Computed values

Calculations on intermetallic ScPt5Pb2 (I4/mmm, no. 139) with DFT-r2SCAN yield a density ρ of 14.42 g/cm^3, a formation energy with respect to competing phases of 90 meV atom⁻¹, an atomisation energy per atom of 5.38 eV per atom and an electronic density of states at the Fermi level N(E_F) of 0.56 per eV per atom. With r2SCAN+rVV10, we obtain for Na2Li2Ru7Ga2Al6 (P4/nmm, no. 129) a density ρ of 5.62 g/cm^3, a formation energy with respect to competing phases of 33 meV atom⁻¹, an atomisation energy per atom of 4.75 eV per atom and an electronic density of states at the Fermi level N(E_F) of 0.64 per eV per atom. Calculations on the scandium hafnium phosphide Sc3HfP4 (Cmmm, no. 65) with DFT-r2SCAN yield a density ρ of 4.92 g/cm^3, a formation energy with respect to competing phases of -1 meV atom⁻¹, an atomisation energy per atom of 5.66 eV per atom and an electronic density of states at the Fermi level N(E_F) of 0.20 per eV per atom. Calculations on the zinc beryllium sulfide Zn3BeS4 (R3m, no. 160) with DFT-r2SCAN yield a density ρ of 3.78 g/cm^3, a formation energy with respect to competing phases of 37 meV atom⁻¹ and an atomisation energy per atom of 3.51 eV per atom. Calculations on Pd2CuAg (P4/mmm) with DFT-r2SCAN yield a density ρ of 10.86 g/cm^3, a formation energy with respect to competing phases of 60 meV atom⁻¹, an atomisation energy per atom of 3.78 eV per atom and an electronic density of states at the Fermi level N(E_F) of 0.41 per eV per atom. Calculations on ThNH (R-3m, no. 166) with DFT-r2SCAN yield a density ρ of 8.97 g/cm^3, a formation energy with respect to competing phases of 20 meV atom⁻¹ and an atomisation energy per atom of 5.80 eV per atom. With DFT-r2SCAN, we obtain for HfO2 (C2/m) a density ρ of 8.04 g/cm^3, a formation energy with respect to competing phases of 82 meV atom⁻¹ and an atomisation energy per atom of 7.73 eV per atom. In experiments on HfO2 (phase not stated), the density is 10 g/cm³ and the cohesive energy is 7.815 eV per atom (heats of formation). With r2SCAN+D4, we obtain for Ti3P2SI (P3m1, no. 156) a density ρ of 4.57 g/cm^3, a formation energy with respect to competing phases of 131 meV atom⁻¹ and an electronic density of states at the Fermi level N(E_F) of 0.60 per eV per atom. Calculations on KAg3Mg4P4O16 (P63) with DFT-r2SCAN yield a density ρ of 3.78 g/cm^3, a formation energy with respect to competing phases of 247 meV atom⁻¹ and an atomisation energy per atom of 4.81 eV per atom. With DFT-r2SCAN, we obtain for the iridium indium lead boride Ir6In2PbB3 (P-62m, no. 189) a density ρ of 14.67 g/cm^3, an atomisation energy per atom of 5.93 eV per atom and an electronic density of states at the Fermi level N(E_F) of 0.23 per eV per atom. Calculations on the calcium lead copper fluoride Ca8PbCu7F32 (P1, no. 1) with r2SCAN+U yield a density ρ of 4.23 g/cm^3 and a formation energy with respect to competing phases of 18 meV atom⁻¹. With r2SCAN+rVV10, we obtain for Ta14Te7Se19 (R3, no. 146) a density ρ of 8.68 g/cm^3, an atomisation energy per atom of 5.39 eV per atom and an electronic density of states at the Fermi level N(E_F) of 0.219 per eV per atom.